Simulation summary

Calculations on the gas-phase dissociation SnMe(vinyl) → Sn(vinyl) + CH3 with ωB97M-V//ωB97X-D3(BJ) (remark: not checked against measurements) yield a bond dissociation energy at 0 K of 2.39 eV.
Calculations on the removal of one oxygen atom from an isolated CoOCl2 molecule to leave CoCl2 with PBE0-D3(BJ)//ωB97X-D3(BJ) (remark: not checked against measurements) yield a bond dissociation energy at 0 K of 1.67 eV.
With ωB97M-V//ωB97X-D3(BJ), we obtain for the gas-phase dissociation BMe(NMe2)2 → B(NMe2)2 + CH3 (remark: not checked against measurements) a bond dissociation energy at 0 K of 4.37 eV.
With B2GP-PLYP-D3(BJ)//ωB97X-D3(BJ), we obtain for the gas-phase dissociation InMe3(OH2) → InMe2(OH2) + CH3 (remark: not checked against measurements) a bond dissociation energy at 0 K of 2.73 eV.
Calculations on the gas-phase dissociation AlCpH2 → AlCpH + H with PBE0-D3(BJ)//ωB97X-D3(BJ) (remark: not checked against measurements) yield a bond dissociation energy at 0 K of 3.15 eV.
With B2GP-PLYP-D3(BJ)//ωB97X-D3(BJ), we obtain for the removal of one hydrogen atom from an isolated AlH2F molecule to leave AlHF (remark: not checked against measurements) a bond dissociation energy at 0 K of 3.51 eV.
Calculations on cleavage of the BCl–NH2 bond in gas-phase BCl(NH2) with ωB97M-V//ωB97X-D3(BJ) (remark: not checked against measurements) yield a bond dissociation energy at 0 K of 3.98 eV.
Calculations on the gas-phase dissociation ZrCp2Cl → ZrCpCl + Cp with ωB97M-V//ωB97X-D3(BJ) (remark: not checked against measurements) yield a bond dissociation energy at 0 K of 4.56 eV.
Calculations on the removal of one chlorine atom from an isolated BCl(NH2) molecule to leave B(NH2) with PBE0-D3(BJ)//ωB97X-D3(BJ) (remark: not checked against measurements) yield a bond dissociation energy at 0 K of 4.02 eV.
With PBE0-D3(BJ)//ωB97X-D3(BJ), we obtain for the removal of one fluorine atom from an isolated CHF2CN molecule to leave CHFCN (parent molecule: difluoroacetonitrile) (remark: not checked against measurements) a bond dissociation energy at 0 K of 4.35 eV.
Calculations on the gas-phase dissociation tmeda → (CH3)2NCH2CH2 + NMe2 (parent molecule: tetramethylethylenediamine) with ωB97M-V//ωB97X-D3(BJ) (remark: not checked against measurements) yield a bond dissociation energy at 0 K of 3.27 eV.
With PBE0-D3(BJ)//ωB97X-D3(BJ), we obtain for the gas-phase dissociation Rh(NMe2)3 → Rh(NMe2)2 + NMe2 (remark: not checked against measurements) a bond dissociation energy at 0 K of 2.39 eV.
With B2GP-PLYP-D3(BJ)//ωB97X-D3(BJ), we obtain for the gas-phase dissociation CuCp(thf) → CuCp + THF (thf: tetrahydrofuran) (remark: not checked against measurements) a bond dissociation energy at 0 K of 1.18 eV.
Calculations on the gas-phase dissociation GaMe2(nPr) → GaMe2 + nPr with PBE0-D3(BJ)//ωB97X-D3(BJ) (remark: not checked against measurements) yield a bond dissociation energy at 0 K of 2.93 eV.
Calculations on the gas-phase dissociation ZrF4(py) → ZrF3(py) + F (py: pyridine) with ωB97M-V//ωB97X-D3(BJ) (remark: not checked against measurements) yield a bond dissociation energy at 0 K of 6.62 eV.
With ωB97M-V//ωB97X-D3(BJ), we obtain for cleavage of the YH2–NH2 bond in gas-phase YH2(NH2) (remark: not checked against measurements) a bond dissociation energy at 0 K of 4.42 eV.